Computed values

[r²SCAN+rVV10] Ga6SnTe10 (C2, no. 5): E_f = -0.38 eV per atom